Simulation summary

HISS run on YAg5 [F-43m] finished: lowest zone-center optical phonon frequency (negative if imaginary) = 43.83 cm⁻¹
r2SCAN run on AgAu3Br3I [Cm] finished: lowest zone-center optical phonon frequency (negative if imaginary) = 14.90 cm⁻¹, average high-frequency dielectric constant = 4.214, long-wavelength refractive index n∞ averaged over polarisation directions = 2.053
PBEsol run on LaSc3N4 [P4/mmm] finished: lowest zone-center optical phonon frequency (negative if imaginary) = -487.9 cm⁻¹
PBEsol run on barium hexafluorogermanate [R-3] (remark: doubtful) finished: lowest zone-center optical phonon frequency (negative if imaginary) = 83.82 cm⁻¹
SevenNet-l3i5 (machine-learned potential) run on Rb2AgF5 [P4/mmm] finished: lowest zone-center optical phonon frequency (negative if imaginary) = 40.30 cm⁻¹
LDA run on InGaS2 [P21/m] finished: lowest zone-center optical phonon frequency (negative if imaginary) = 34.22 cm⁻¹
MACE-MPA-0 (machine-learned potential) run on BaSr2SnC [P4/mmm] (remark: doubtful: it relaxed to a cell whose proportions differ from the given one's by over 8%) finished: lowest zone-center optical phonon frequency (negative if imaginary) = -44.51 cm⁻¹
PBEsol run on MoPt2-type WPt2, at p = 12 GPa finished: lowest zone-center optical phonon frequency (negative if imaginary) = 120.6 cm⁻¹
PET-OMat-S (machine-learned potential) run on MgSe2 [R-3m], (0001)-plane biaxial strain: +3.6%, cell clamped out of plane finished: lowest zone-center optical phonon frequency (negative if imaginary) = 78.55 cm⁻¹
PET-OMAD-S (machine-learned potential) run on LiCaRuGa3 [R3m] finished: lowest zone-center optical phonon frequency (negative if imaginary) = 101.9 cm⁻¹
PBEsol run on tetragonal barium peroxide, +1.5% [001]/[110] shear strain finished: lowest zone-center optical phonon frequency (negative if imaginary) = 162.9 cm⁻¹, average high-frequency dielectric constant = 3.672, long-wavelength refractive index n∞ averaged over polarisation directions = 1.916; vs observed: unstrained BaO2 (I4/mmm): refractive index = 1.775 (at 589 nm, middle principal value)
PET-MAD-S 1.6 (machine-learned potential) run on NbVN2 [P-6] finished: lowest zone-center optical phonon frequency (negative if imaginary) = 223.3 cm⁻¹
r2SCAN run on LaYRu2Co2B4 [C222] finished: lowest zone-center optical phonon frequency (negative if imaginary) = 108.7 cm⁻¹
PBEsol run on SnGe3Si6 [R3m], biaxial ε∥ = +2.4%, (0001) plane finished: lowest zone-center optical phonon frequency (negative if imaginary) = 47.09 cm⁻¹
PBEsol run on BaAg2Si2 [I4/mmm] finished: lowest zone-center optical phonon frequency (negative if imaginary) = 72.99 cm⁻¹
PBEsol run on L12 NbRu3 [Pm-3m], biaxial ε∥ = -0.8%, (111) plane finished: lowest zone-center optical phonon frequency (negative if imaginary) = 145.1 cm⁻¹